gas-phase dissociative electron attachment e⁻ + Se(OH)(OtBu) → Se(OtBu) + OH⁻
functional: B2GP-PLYP-D3(BJ)//ωB97X-D3(BJ)
remark: not checked against measurements
thermochemical threshold at 0 K: 1.05 eV

the gas-phase dissociative ionization e⁻ + GaCl2(hfac) → GaCl2⁺ + hfac + 2 e⁻, hfac: hexafluoroacetylacetonato
functional: ωB97M-V//ωB97X-D3(BJ)
remark: not checked against measurements
thermochemical threshold at 0 K: 12.49 eV